Simulation summary

Task: estimate the r2SCAN+rVV10 with HSE06 band edges result for the tetragonal mercuric iodide (001)/tetragonal cadmium tin arsenide (110) heterojunction, coincidence cell 2.
Answer: valence offset (film less substrate) -1.28 eV and conduction offset (film less substrate) 0.300 eV

Task: estimate the r2SCAN+rVV10 result for rhombohedral germanium telluride (112̄0) grown on NaCl-type neodymium nitride (100).
Answer: work of separation 0.833 J/m², shortest distance across 1.85 Å and interface dipole 1.71 eV

Q: What does r2SCAN+rVV10 with HSE06 band edges give for the trigonal BaMg₂P₂(0001)/trigonal praseodymium(III) oxide (0001) heterojunction (remark: 4f levels left out)?
A: The valence offset (film less substrate) is 2.28 eV and the conduction offset (film less substrate) is -1.16 eV.

Task: estimate the r2SCAN+rVV10 result for two-layer TiSeS (remark: this method failed a lab check: work of separation).
Answer: work of separation 0.321 J/m²

Q: What does r2SCAN+rVV10 give for Cu3Au-type HfIr₃(111) grown on hexagonal BaAgSb(0001) (remark: this method failed a lab check: work of separation)?
A: The work of separation is 0.975 J/m².

Q: What does r2SCAN+rVV10 give for hexagonal AuSn(101̄0) grown on trigonal SrZn₂P₂(0001) (remark: this method failed a lab check: work of separation)?
A: The work of separation is 0.731 J/m².

Q: What does HSE06 with spin–orbit coupling give for the interface of Ge₁₋ₓSnₓ (x = 0.125) with Si₁₋ₓGeₓ (x = 0.65625), coherently strained to (001)-oriented Ge₀.₉Sn₀.₁?
A: The electron barrier from the first layer into the second is -0.0383 eV, the hole barrier from the first layer into the second is 0.234 eV, the calculated first layer's gap is 0.280 eV and the calculated second layer's gap is 0.476 eV.

Task: estimate the r2SCAN+rVV10 result for orthorhombic LaAsTe(100) grown on rhombohedral RbErS₂(0001), coincidence cell 2.
Answer: work of separation 1.40 J/m², shortest distance across 3.10 Å and interface dipole 2.95 eV

Task: estimate the r2SCAN+rVV10 result for tantalum nitride (101̄0) [P6̄m2] grown on cubic Laves phase PrMg₂(100).
Answer: work of separation 1.88 J/m², shortest distance across 2.34 Å and contact potential 2.41 eV

Q: What does r2SCAN+rVV10 with HSE06 band edges give for the cubic zinc selenide (100)/orthorhombic LaAsTe(001) heterojunction?
A: The valence offset (film less substrate) is -0.819 eV and the conduction offset (film less substrate) is 1.07 eV.

Q: What does r2SCAN+rVV10 give for P63/mmc Mg(0001) on P63mc MoN(10-11), fit 2?
A: The work of separation is 2.38 J/m², the shortest distance across is 2.08 Å and the contact potential is -0.00611 eV.

Task: estimate the r2SCAN+rVV10 with HSE06 band edges result for the cubic magnesium selenide (100)/tetragonal copper gallium sulfide (110) heterojunction.
Answer: valence offset (film less substrate) -0.791 eV and conduction offset (film less substrate) -0.438 eV

Task: estimate the r2SCAN+rVV10 result for trigonal titanium diselenide (0001) grown on orthorhombic tin monosulfide (100) (remark: this method failed a lab check: work of separation).
Answer: work of separation 0.394 J/m²

Task: estimate the r2SCAN+rVV10 result for P-4m2 Ga2AsP(001) [zincblende (100)] on I-42d SiO2(001).
Answer: shortest distance across 1.80 Å

Task: estimate the r2SCAN+rVV10 result for a nickel(001)/Ca-terminated orthorhombic perovskite-type calcium zirconate (010) stack (remark: this method failed a lab check: a work of adhesion's change between two substrates).
Answer: work of separation 1.53 J/m², work of adhesion (at most twice the metal's surface energy) 1.53 J/m² and contact angle 118 degrees

Q: What does r2SCAN+rVV10 give for tetragonal Zr₃GeO₈(001) grown on hexagonal cadmium sulfide (112̄0)?
A: The work of separation is 0.566 J/m² and the shortest distance across is 2.32 Å.